DFT results

crystal & symmetry & case & functional & remark & result \\
\hline
α-cristobalite SiO2(101) with 4.9 single silanols per nm² & - & reaction O-H* + La(iPrCp)3 → O-La(iPrCp)2* + iPrCpH (first ligand exchange), 1.63 nm² cell & r²SCAN+rVV10 & this method missed its lab check on barriers; crowded by its periodic images & reaction barrier with respect to the adsorbed initial state 0.67 eV; TS energy relative to isolated reactants -1.09 eV; ΔE‡_rev (adsorbed products → TS) 0.53 eV \\
β-Si3N4 & P63/m & V on Si's site, charge +1, no free-carrier scattering, averaged over directions & PBEsol (partly with r²SCAN force constants) + T-matrix and Boltzmann transport & the same calculation in r2SCAN missed its lab check on dopants that give free carriers; the defect's scattering is probably a little low; this method makes the pure crystal's conductivity far too high & phonon thermal conductivity at room temperature and a defect density of 1 × 10¹⁷ cm⁻³ 163 W/mK; lattice thermal conductivity κL (300 K, 1e18 defects/cm³) 161 W/mK; lattice thermal conductivity (LTC) with 1 × 10^19 defects/cm^3 at room temperature 150 W/mK; lattice heat conductivity for 1 × 10²⁰ defects per cubic centimetre at room temperature 99.3 W/mK; lattice thermal conductivity at room temperature for a defect concentration of 1 × 10²¹ cm⁻³ 41.1 W/mK \\
bare ZrN(100) following iodine adsorption, 2.4 × 10¹⁴ cm⁻² I added & - & surface area of 0.84 nm² per cell & r²SCAN+rVV10 & - & Φ 4.48 eV; work function shift with respect to the unmodified surface 2.19 eV \\
Ta(NtBu)(NEt2)3 adsorbed on bare Ti(0001) & - & coverage 0.64 per nm², intact & r²SCAN+rVV10 & the slab's magnetism is unchecked; the slab's magnetism is probably much exaggerated; at best metastable, as a reacted form is lower in r2SCAN+rVV10 & shortest Ta-Ti bond length between adsorbate and surface 2.81 Å; shortest C-Ti bond length between adsorbate and surface 2.55 Å; shortest N-Ti bond length between adsorbate and surface 2.06 Å; shortest H-Ti bond length between adsorbate and surface 2.02 Å; largest change in tantalum-nitrogen bond length on adsorption 0.347 Å; largest change in carbon-hydrogen bond length on adsorption 0.114 Å \\
Y₂O₃ (bixbyite), (111) surface, no adsorbates & - & reaction YCl3(py)2* + 3 H* (on O) → Y vacancy holding 3 H + YCl3(py)2(g) (py = pyridine) at a top Y atom (originally bonded to 5 O), surface area of 1.94 nm² per cell & RPBE//r²SCAN+rVV10 & not checked against measurements; a state may be metastable & E_des of the etch product 2.65 eV \\
amorphous ternary oxide containing indium and gallium in a mole ratio of 1 to 1 & - & In atom (bonded to 6 O; 2.92 Å from the defect) at interstitial H (charge +1; as a hydroxyl; nearest metals Ga at 2.4 Å, Ga at 2.7 Å, In at 2.8 Å, In at 2.8 Å and In at 2.8 Å) & HSE06 on r²SCAN geometries & such values missed their lab check, which had only other elements; a learned potential made the glass & ¹¹⁵In nuclear quadrupole coupling constant (C_Q) 266 MHz \\
MgZnO2 (Pmc21) with Nb on 3.12% of the Mg sites (6.6×10²⁰ cm⁻³) & - & ordered alloy, periodic array of neutral dopants, at the undoped r2SCAN lattice, no spin-orbit coupling & TASK on r²SCAN geometries & not checked against measurements & Fermi energy above the conduction band edge for jellium doping of the pure host to the same electron density 0.691 eV \\
formation of 2 OH* from H₂O₂* on Rh(111) at a precoverage of 3.0 CH₂CHCH₂ nm⁻² & - & in-plane cell area 1.01 nm² & harmonic transition-state theory on RPBE//rev-vdW-DF2 & the reactant is unbound in this method, so this means little & log10 of the forward rate constant in s⁻¹ at 200 °C 12.7; log10 of the forward rate constant in s⁻¹ at 300 °C 12.8; log10 of the forward rate constant in s⁻¹ at 400 °C 12.9 \\
wurtzite AlN & - & Ge_Al-Si_Al associate, charge -1, spin 1/2, about Cs symmetry, nucleus: Al with 4 N at 1.87 to 1.90 Å, 5.12 Å from the atom with the most spin, mean of 2 alike & r²SCAN on HSE06 geometries & this charge is never the stable one; the isotropic part lacks core polarization & ²⁷Al Fermi contact coupling A_iso 19.2 MHz; ²⁷Al anisotropic hyperfine constant b (A∥ = a + 2b) 1.16 MHz \\
[Pt(C₂O₄)(OH)₂(H₂O)₂]⁰(aq) & - & octahedral, singlet, ligand bound by 2 carboxyl O; ligand, in any protonation state: oxalate & ωB97M-V/SMD//B3LYP-D4 with no outer waters & - & lowest Pt–O(carboxyl) Wiberg bond index 0.35; maximum Pt–O(carboxyl) Wiberg bond index (WBI) 0.49; lowest Pt–OH Wiberg bond index 0.55; maximum Pt–OH Wiberg bond index 0.63; lowest Pt–OH2 Wiberg bond index 0.27; highest Wiberg bond index (WBI) between Pt and a coordinated water molecule 0.33 \\
F⁻-induced Si–Ge bond scission in the SiGe model cluster Si(GeH₃)(OH)₂-GeH₃ in water & - & without additional explicit water molecules, etchant 1 mol L⁻¹, associative route & PBE0-D3(BJ)/SMD//B3LYP-D4 & this method missed its lab check; the change with temperature is unreliable; with so few waters the barrier may be far off; ωB97M-V's barriers for Ge and SiGe are far above those from measured etch rates & log10 of the per-bond transition state theory rate in s⁻¹ at 80 °C in 1 M etchant 8.6 \\
N diffusion along the Σ5 (001) twist GB in fcc Cu & - & - & PBEsol & the same calculation in r2SCAN missed its lab check & relative stability of substitutional N (energy above the lowest-energy N state there) 0.76 eV; energy of the N interstitial relative to the lowest-energy N configuration there 0.00 eV \\
wurtzite GaN & P63mc & Cd on Ga's site next to a vacancy of Ga, net spin 2 μB at charge -2 and 1 μB at charge -3 & r2SCAN & the pair isn't bound at some charges; such values missed their lab check & full width at half maximum of the emission band at 0 K for hole capture at charge -3 0.30 eV \\
amorphous In-Ga-Zn oxide (In:Ga:Zn = 1:2:1) & - & 18 Zn atoms, defect-free, quenched sample 8 & r2SCAN & not checked against measurements; a learned potential made the glass & Zn 1s XPS binding energy shift from the all-Zn average (initial-state approximation, mean of the 14 sites coordinated to 4 O) 0.00 eV; Zn 1s XPS binding energy shift from the all-Zn average (initial-state approximation, mean of the 3 sites coordinated to 5 O) -0.05 eV \\
Ru & P6₃/mmc & ordered alloy with Sn substituting for 1 of 16 Ru atoms, neutral Ru₁₅Sn supercell, space group P-6m2, uniaxial tension along [0001], all other stress components relaxed & PBEsol & not checked against measurements; earlier instabilities weren't tested; the pure host has one before its peak & tensile σ_ideal (first true-stress peak) 33.9 GPa; critical engineering strain εc at peak tensile stress 12.5 %; relative change in theoretical tensile strength σth vs. the pure host -28.8 % \\
reaction Ir(EtCp)(cod)(g) + 30 HCOOH(g) → Ir(s) + 45 CO(g) + 51/2 H2(g) + 15 H2O(g) & - & cod: 1,5-cyclooctadiene & r²SCAN+rVV10//rev-vdW-DF2 & this method missed its lab check, putting depositions too far uphill & ΔEel for the reaction 53.29 eV; Gibbs free energy of reaction at 200 °C and 1 bar partial pressure of each gas 8.40 eV; Gibbs free energy of reaction at 300 °C and 1 bar partial pressure of each gas 0.66 eV; Gibbs free energy of reaction at 400 °C and 1 bar partial pressure of each gas -7.09 eV \\